{"compound": "RuSn", "space_group": "Pm-3m", "method": "DFT (r2SCAN)", "lattice constant a [Å]": 3.211, "density [g/cm³]": 11.02, "mean distance to the nearest neighbour [Å]": 2.781, "mean distance from Sn to its 8 nearest neighbours [Å]": 2.781}
{"compound": "VMo3Cu4Al4", "space_group": "I4mm", "method": "r²SCAN+SOC", "volume [Å³/atom]": 13.9}
{"compound": "CdAlAsS", "space_group": "R3m", "method": "MACE-MPA-0+D3(BJ) (machine-learned potential)", "elastic constant C44 [GPa]": 17.11, "Poisson's ratio (Hill average)": 0.365, "longitudinal speed of sound in a polycrystal [km/s]": 4.626, "transverse speed of sound in a polycrystal [km/s]": 2.130, "elastic Debye temperature [K]": 248.3}
{"compound": "CsRbMg2Cl6", "space_group": "Fm-3m", "method": "DFT (r2SCAN)", "volume [Å³/atom]": 25.7}
{"compound": "CdGdPtGe2", "space_group": "I-4m2", "method": "DFT (r2SCAN)", "energy of formation [eV/atom]": -0.59}
{"compound": "NbTiZnIn", "space_group": "P4mm", "method": "DFT (r2SCAN)", "volume [Å³/atom]": 17.3}
{"compound": "Ga4AlAs3Sb2", "space_group": "R3m", "method": "GAM", "lowest optical phonon at the zone centre (negative if imaginary) [cm⁻¹]": 39.51}
{"compound": "Pd2AgZn", "space_group": "Fm-3m", "system": "external pressure of 16 GPa", "method": "DFT (LDA)", "remark": "without LO-TO splitting", "top optical phonon [cm-1]": 248}